Calculated properties

## Cl at the coincidence interface of Ru(0001) with two sheets of graphene, one solute atom per 0.82 nm², matched at 13:16 surface cells, rotated by 13.9°, graphene strained by -1% and -1%
RPBE+D4 results
remark: not checked against measurements; an idealized interface, with no sites tried inside the graphene; its dispersion energy is unsure; its electronic state is unsure
segregation energy at the preferred site with respect to the substitutional position in bulk Ru (negative = exothermic): -3.00 eV

## mono-H-terminated diamond(100)-(2×1) with one H per dimer atom, etch step (*C)2(*CH)CH + HCl(g) → (*C)2CHCl + *CH2 (HCl breaking the C-C dimer bond), 1.01 nm² cell
HSE06-D3(BJ)//r2SCAN+rVV10 results
remark: r2SCAN+rVV10 missed its lab check on barriers; a higher saddle may lie on the way; the saddle covers only a later part of the step
barrier height ΔE‡ above the adsorbed pre-reaction complex: 2.19 eV
E(TS) − E(separated reactants): 2.02 eV
effective barrier (largest energy rise from an earlier to a later state along the pathway): 2.19 eV